Simulation summary

Q: What does r2SCAN meta-GGA give for TaMnCo2 (P4/mmm, tetragonal) (ferromagnetic alignment)?
A: The magnetization M is 0.95 Bohr magnetons per atom.